compound  system  method  R(W-O) in the transition-state geometry, new bond [Å]  R(H-O) in the transition-state geometry, new bond [Å]  R(H-F) in the transition-state geometry, new bond [Å]  transition-state interatomic distance of the O–H bond broken in the reaction, smaller of two values [Å]  transition-state interatomic distance of the O–H bond broken in the reaction, larger of two values [Å]  TS bond length of the W–F bond that is cleaved [Å]
hydroxylated α-cristobalite SiO₂(101) with 4.9 single silanols per nm²  reaction O-WF5* + H2O → O-WF4(OH)* + HF (co-reactant's ligand exchange; following O-H* + WF6 → O-WF5* + HF; the grafted W is bonded to one O of the surface), 1.63 nm² cell  r²SCAN+rVV10  1.96  1.01  1.09  1.26  1.59  2.21